When monoclinic N3 Ru1 Ti1 W1 (Pm) is calculated with DFT (r2SCAN), the density of electronic states g(E) within roughly 0.4 eV on either side of the Fermi level is 0.391 states/eV per atom.
When InVSe4 (Pmn21) (+0.8% biaxial strain in the (001) plane) is calculated with PBE+D3(BJ) (remark: doubtful: the average over energy may be far from the value at the Fermi level itself, and can even change the other way), the density of electronic states g(E) within roughly 0.4 eV on either side of the Fermi level is 0.576 states/eV per atom.
When orthorhombic ordered Zr0.125Ti0.875Si (Amm2) (-2.4% biaxial strain in the (100) plane) is calculated with DFT (PBE), the density of electronic states g(E) within roughly 0.4 eV on either side of the Fermi level is 0.591 states/eV per atom.
When monoclinic Nb1 S7 Se1 W3 (Pm) is calculated with GFN1-xTB (tight binding), the density of electronic states g(E) within roughly 0.4 eV on either side of the Fermi level is 0.326 states/eV per atom.